Computed values

monoclinic Y4Te2SeS4 (No. 12), at T = 300 K by r2SCAN+rVV10 -> κ_L along a 3.1 W m⁻¹ K⁻¹, κ_L along b 2.7 W m⁻¹ K⁻¹, lattice thermal conductivity along the c axis 3.2 W m⁻¹ K⁻¹
BaCoOS (Cmcm), at 600 K by r2SCAN -> κ_L along a 1.8 W m⁻¹ K⁻¹, κ_L along b 1.4 W m⁻¹ K⁻¹, lattice thermal conductivity along the c axis 2.1 W m⁻¹ K⁻¹
cubic Na4Al3Si3O12 (No. 218), at T = 600 K by r2SCAN -> κ_L 2.2 W m⁻¹ K⁻¹, isotopically pure κ_ph 2.2 W m⁻¹ K⁻¹, lattice thermal conductivity at a crystallite size of 100 nm 1.8 W m⁻¹ K⁻¹, lattice contribution to the thermal diffusivity 0.98 mm²/s, volumetric heat capacity at constant volume 2.30 MJ/(m³ K), heat-capacity-weighted anharmonic linewidth (% of frequency) 5.5
orthorhombic ZrO2 (No. 62), at T = 300 K by r2SCAN -> κ_L 12 W m⁻¹ K⁻¹, isotopically pure κ_ph 12 W m⁻¹ K⁻¹, lattice thermal conductivity at a crystallite size of 100 nm 7.8 W m⁻¹ K⁻¹, lattice contribution to the thermal diffusivity 4.7 mm²/s, volumetric heat capacity at constant volume 2.62 MJ/(m³ K), heat-capacity-weighted anharmonic linewidth (% of frequency) 1.8 [experiment: ZrO2 (fluorite, Fm-3m): thermal conductivity 2.1 W/(m K)]
hexagonal AlSe (No. 194), at T = 300 K by r2SCAN+rVV10 -> κ_L along a 34 W m⁻¹ K⁻¹, κ_L along b 34 W m⁻¹ K⁻¹, lattice thermal conductivity along the c axis 1.9 W m⁻¹ K⁻¹
MgPtSc2O6 (R-3), at 300 K by r2SCAN -> κ_L 13 W m⁻¹ K⁻¹, isotopically pure κ_ph 13 W m⁻¹ K⁻¹, lattice thermal conductivity at a crystallite size of 100 nm 7.9 W m⁻¹ K⁻¹, lattice contribution to the thermal diffusivity 4.8 mm²/s, volumetric heat capacity at constant volume 2.71 MJ/(m³ K), heat-capacity-weighted anharmonic linewidth (% of frequency) 1.4
orthorhombic Ba4Te3S (No. 47), at T = 300 K by r2SCAN+rVV10 -> κ_L 2.1 W m⁻¹ K⁻¹, isotopically pure κ_ph 2.1 W m⁻¹ K⁻¹, lattice thermal conductivity at a crystallite size of 100 nm 1.5 W m⁻¹ K⁻¹, lattice contribution to the thermal diffusivity 2.1 mm²/s, volumetric heat capacity at constant volume 1.00 MJ/(m³ K), heat-capacity-weighted anharmonic linewidth (% of frequency) 5.4
monoclinic KSmP4O12 (No. 15), at T = 300 K by r2SCAN -> κ_L along a 1.3 W m⁻¹ K⁻¹, κ_L along b 1.1 W m⁻¹ K⁻¹, lattice thermal conductivity along the c axis 1.1 W m⁻¹ K⁻¹